First-principles data

[r2SCAN+U+rVV10] SrCoO₂ (I4̄2d): magnetic moment per atom = 0.0 Bohr magnetons per atom
[r2SCAN+rVV10] LiCaC₂N (Pnma): magnetic moment per atom = 0.0 Bohr magnetons per atom
[PBE] LuCuGe (P63mc): magnetic moment per atom = 0.0 Bohr magnetons per atom
[PBE] CsCuWSe₄ (I4̄): magnetic moment per atom = 0.0 Bohr magnetons per atom
[r2SCAN] monoclinic Sm₂O₃ (remark: 4f moments left out): magnetic moment per atom = 0.0 Bohr magnetons per atom
[HSE06] Sc₂O₃ (R3̄c): magnetic moment per atom = 0.0 Bohr magnetons per atom
[r2SCAN] Ti₂Be₃Si (P6₃/mmc): magnetic moment per atom = 0.3 Bohr magnetons per atom
[r2SCAN] TlSbF₄ (P2₁/c): magnetic moment per atom = 0.0 Bohr magnetons per atom